r²SCAN+D3(BJ) gives the Ca2Zn2SiGe (11-20) surface (P-6m2) (6.3 Å film) a surface energy σ of 1.45 J/m².
r²SCAN predicts that the (11-20) surface of Ru2PtNi (R3m) (5.3 Å film) has a surface energy σ of 2.57 J/m².
HISS predicts that the Pd4Si (1 0 0) surface (P4/nbm) (11.0 Å film) (remark: doubtful: it includes the strain energy of another functional's geometry) has a surface energy σ of 1.61 J/m².
GGA-PBEsol gives the Sn5GeSe6 (0 1 0) surface (C2/m) (12.5 Å film) a surface energy σ of 0.31 J/m².
HSE predicts that the (001) surface of In8GaBi2 (Immm) (8.1 Å film) (remark: doubtful: it includes the strain energy of another functional's geometry) has a surface energy σ of 0.43 J/m².
r²SCAN gives the CaLaZnIn (1 1 0) surface (F-43m) (5.3 Å film) a surface energy σ of 0.76 J/m².
HSE gives the La2GeS5 (1 0 0) surface (Pbam) (3.9 Å film) (remark: doubtful: it includes the strain energy of another functional's geometry) a surface energy σ of 0.53 J/m².
r²SCAN predicts that the CdZn3S2Se2 (0 1 0) surface (Cm) (9.9 Å film) has a surface energy σ of 0.44 J/m².